When water attack on Ge(SiH3)2F–H (molecular model of SiGe) with Ge–H bond scission in the aqueous phase (microsolvated by 3 additional waters, in pure water, associative channel) is calculated with ωB97M-V/SMD//B3LYP-D4 (remark: this method missed its lab check), the Gibbs energy of the reactant complex relative to the separated reactants (25 °C) is 16.0 kJ/mol, the Gibbs energy of the intermediate relative to the separated reactants (adduct, 25 °C) is 14.0 kJ/mol, the Gibbs energy of the second transition state relative to the separated reactants (Ge-H breaks and 4 H transfers, 25 °C) is 135.5 kJ/mol and the Gibbs energy of the product complex relative to the separated reactants (25 °C) is 3.1 kJ/mol.
We ran ωB97M-V/C-PCM//B3LYP-D4 on the aqueous cleavage of the Si-N bond of Si(NH2)-NH at a corner of the cage Si4(NH)6, whose other corners bear H (a cluster model of silicon nitride) by HF2⁻ (3 further explicit waters, etchant at 1 mol/L, associative path) (remark: this method missed its lab check) and found that its Gibbs energy of the reactant complex relative to the separated reactants (25 °C) is 42.3 kJ/mol, its Gibbs energy of the first transition state relative to the separated reactants (Si-F forms, 25 °C) is 59.2 kJ/mol, its Gibbs energy of the first intermediate relative to the separated reactants (adduct, 25 °C) is -4.9 kJ/mol, its Gibbs energy of the second intermediate relative to the separated reactants (adduct, 25 °C) is -4.5 kJ/mol and its Gibbs energy of the product complex relative to the separated reactants (25 °C) is -74.6 kJ/mol.